Computed values

1. Fe₇Ni₂W [Amm2]: EAM (force field) (remark: doubtful: it relaxed to a cell whose proportions differ from the given one's by over 8%) vt (polycrystal) 2.720 km s⁻¹, θD from elastic constants 395.2 K
2. Ta4Nb2C2N [P1]: MACE-MPA-0 (machine-learned potential) vt (polycrystal) 2.835 km s⁻¹, θD from elastic constants 393.9 K
3. Ge₂O₈SiSn [P1̄]: rigid-ion Morse (force field) vt (polycrystal) 4.907 km s⁻¹, θD from elastic constants 761.9 K
4. MoO₈Sn₂V [Imm2]: PET-OMat-S (machine-learned potential) vt (polycrystal) 3.710 km s⁻¹, θD from elastic constants 542.1 K